First-principles data

We ran LAK on Rb2KP [P63/mmc] and found that its average volume per atom is 37.6 Å³/atom.